Compound & Symmetry & Method & ΔE$_{f}$ [eV/atom] \\
\hline
tetragonal SrAuZn$_{2}$Sn & I4mm & HSE06 & -0.45 \\
tetragonal In$_{2}$Al & I4/mcm & r²SCAN+D3(BJ)-ATM & 0.09 \\
tetragonal Ag$_{2}$ZnPbTe$_{4}$ & I$\bar{4}$2m & MS-PBEl & -0.16 \\
ScInS3 & Cmc21 & HSE06+D3(BJ) & -1.53 \\
orthorhombic SiSSe & I2$_{1}$2$_{1}$2$_{1}$ & r²SCAN & -0.62 \\
TiMo5 & P4/mmm & PET-MAD-S 1.6 (machine-learned potential) & -0.09 \\
In6PAs5 & C222 & PBEsol & -0.20 \\
monoclinic MgCu$_{2}$Sn$_{2}$ & C2/m & HSE06 & -0.04 \\